Task: estimate the GGA-PBEsol result for the (110) surface of MnPt2Al (P4/mmm) (4.0 Å film) (remark: not the ground state).
Answer: density of states within about 0.2 eV of the Fermi level 0.503 states/eV per atom and largest spin moment on one atom 4.107 μB

Q: What does r2SCAN meta-GGA give for the (110) intermetallic Ag8In3 surface (C2/m, No. 12) (film 3.7 angstroms in thickness)?
A: The density of states within about 0.2 eV of the Fermi level is 0.407 states/eV per atom.

Q: What does r²SCAN+SOC give for the (100) intermetallic AuAg2 surface (Immm, No. 71) (film 5.7 angstroms in thickness) (remark: doubtful)?
A: The density of states within about 0.2 eV of the Fermi level is 0.357 states/eV per atom.

Q: What does GGA-PBEsol give for Ca2Rh (I4/mcm)?
A: The density of states within about 0.2 eV of the Fermi level is 0.577 states/eV per atom.

Q: What does HSE06 hybrid DFT give for the (010) surface of Ta2WMo2 (Fmm2) (9.1 Å film)?
A: The density of states within about 0.2 eV of the Fermi level is 0.544 states/eV per atom.

Q: What does r²SCAN+D3(BJ)+SOC give for the (100) intermetallic BaPtGa3 surface (I4mm, No. 107) (film 11.2 angstroms in thickness)?
A: The density of states within about 0.2 eV of the Fermi level is 0.559 states/eV per atom.

Q: What does vdW-DF2 give for the (100) surface of UNiSb2 (P4/nmm) (8.6 Å film)?
A: The density of states within about 0.2 eV of the Fermi level is 1.246 states/eV per atom, the spin polarisation near the Fermi level is 38.48 % and the largest spin moment on one atom is 2.170 μB.

Q: What does HSE06 hybrid DFT give for the (001) intermetallic Ta5NbW6 surface (Immm, No. 71) (film 6.8 angstroms in thickness)?
A: The density of states within about 0.2 eV of the Fermi level is 0.741 states/eV per atom.

Q: What does r²SCAN+D3(BJ)-ATM give for the (001) intermetallic ZrNbSn surface (I4/mmm, No. 139) (film 15.4 angstroms in thickness)?
A: The density of states within about 0.2 eV of the Fermi level is 0.614 states/eV per atom.

Task: estimate the SG4 result for a (110) film of intermetallic Ba5Mg4Ga (film thickness ~9 Å, {110}-oriented with respect to the parent cubic axes).
Answer: density of states within about 0.2 eV of the Fermi level 1.088 states/eV per atom

Task: estimate the HSE06 hybrid DFT result for the (10-10) facet of Hf6GaP2 (hafnium gallium phosphide) (P-62m, No. 189) (film 6.2 angstroms in thickness).
Answer: density of states within about 0.2 eV of the Fermi level 0.898 states/eV per atom

Task: estimate the GGA-PBEsol result for the (11-20) La2SbSe surface (R-3m, No. 166) (film 11.1 angstroms in thickness).
Answer: density of states within about 0.2 eV of the Fermi level 0.507 states/eV per atom

Q: What does DFT-LDA give for the (001) intermetallic MnCo2 surface (Cmcm, No. 63) (film 9.7 angstroms in thickness)?
A: The density of states within about 0.2 eV of the Fermi level is 1.497 states/eV per atom, the spin polarisation near the Fermi level is 3.48 % and the largest spin moment on one atom is 1.037 μB.

Task: estimate the BEEF-vdW result for the (100) facet of NbWB (niobium tungsten boride) (Cmcm, No. 63) (film 9.7 angstroms in thickness).
Answer: density of states within about 0.2 eV of the Fermi level 0.658 states/eV per atom

Q: What does r2SCAN meta-GGA give for the (110) dicobalt silicide surface (Pnma, No. 62) (film 4.4 angstroms in thickness) (remark: doubtful: the average over energy may be far from the value at the Fermi level itself, and can even change the other way)?
A: The density of states within about 0.2 eV of the Fermi level is 0.564 states/eV per atom.

Q: What does r2SCAN meta-GGA give for the (10-10) surface of Fe6SiGe2 (P-62m) (16.7 Å film)?
A: The density of states within about 0.2 eV of the Fermi level is 0.493 states/eV per atom, the spin polarisation near the Fermi level is -49.17 % and the largest spin moment on one atom is 2.878 μB.

Q: What does GGA-PBEsol give for the (110) intermetallic Ru2CoNi2Al5 surface (P4/mmm, No. 123) (film 6.2 angstroms in thickness)?
A: The density of states within about 0.2 eV of the Fermi level is 0.648 states/eV per atom, the spin polarisation near the Fermi level is -4.13 % and the largest spin moment on one atom is 0.193 μB.

Task: estimate the vdW-DF-cx result for the (0001) intermetallic Ba3Sr3Ca surface (P63/m, No. 176) (film 13.7 angstroms in thickness).
Answer: density of states within about 0.2 eV of the Fermi level 1.114 states/eV per atom

Q: What does GGA-PBEsol give for the (100) CoPTe surface (Pmn21, No. 31) (film 9.0 angstroms in thickness)?
A: The density of states within about 0.2 eV of the Fermi level is 0.591 states/eV per atom.

Q: What does DFT-LDA give for a (001) film of intermetallic ZrGa2Al3 (thickness t ≈ 12 Å (ordered-cell indices))?
A: The density of states within about 0.2 eV of the Fermi level is 0.351 states/eV per atom.

Q: What does HSEsol+SOC give for the (110) intermetallic HfZrMoIr surface (F-43m, No. 216) (film 11.5 angstroms in thickness)?
A: The density of states within about 0.2 eV of the Fermi level is 0.634 states/eV per atom.

Q: What does HISS+SOC give for the (010) facet of VWMo2Si8 (vanadium tungsten molybdenum silicide) (Cmm2, No. 35) (film 3.9 angstroms in thickness)?
A: The density of states within about 0.2 eV of the Fermi level is 0.599 states/eV per atom.

Q: What does GGA-PBEsol give for the (11-20) intermetallic CoCu3In6 surface (P3m1, No. 156) (film 6.7 angstroms in thickness)?
A: The density of states within about 0.2 eV of the Fermi level is 0.565 states/eV per atom.

Task: estimate the TASK result for the (010) facet of Zr2Mo3Si4 (zirconium molybdenum silicide) (P21/c, No. 14) (film 13.4 angstroms in thickness).
Answer: density of states within about 0.2 eV of the Fermi level 0.494 states/eV per atom

Q: What does GGA-PBEsol give for the (101) intermetallic Ta4W5 surface (I4/mmm, No. 139) (film 6.1 angstroms in thickness)?
A: The density of states within about 0.2 eV of the Fermi level is 0.917 states/eV per atom.

Q: What does DFT-LDA give for the (001) β-BFO surface (Pnma, No. 62) (film 10.7 angstroms in thickness) (remark: not the ground state)?
A: The density of states within about 0.2 eV of the Fermi level is 0.559 states/eV per atom, the spin polarisation near the Fermi level is -66.17 % and the largest spin moment on one atom is 2.936 μB.

Task: estimate the HSE06 hybrid DFT result for the (110) surface of TaNbMoCr (F-43m) (4.4 Å film).
Answer: density of states within about 0.2 eV of the Fermi level 0.910 states/eV per atom

Task: estimate the r2SCAN meta-GGA result for a (11-20) film of LaYCu2Si2 (lanthanum yttrium copper silicide) (~8 Å thick, indexed on the ordered crystal's axes, outermost Cu replaced by Au).
Answer: density of states within about 0.2 eV of the Fermi level 0.434 states/eV per atom

Q: What does HSE06 hybrid DFT give for the (110) facet of CoNiZnGe (cobalt nickel zinc germanide) (F-43m, No. 216) (film 6.0 angstroms in thickness) (remark: doubtful)?
A: The density of states within about 0.2 eV of the Fermi level is 0.368 states/eV per atom and the spin polarisation near the Fermi level is 6.77 %.

Task: estimate the HSE06 hybrid DFT result for the (11-20) surface of Zr4GaPN2 (P-6m2) (5.0 Å film).
Answer: density of states within about 0.2 eV of the Fermi level 0.267 states/eV per atom

Q: What does HSE06+D3(BJ) give for a sheet of niobium tetrafluoride (I4/mmm, No. 139) (3-layer-thick film)?
A: The density of states within about 0.2 eV of the Fermi level is 0.265 states/eV per atom.

Task: estimate the HSE06 hybrid DFT result for the (11-20) intermetallic NbAu2Ag surface (R3m, No. 160) (film 4.4 angstroms in thickness).
Answer: density of states within about 0.2 eV of the Fermi level 0.489 states/eV per atom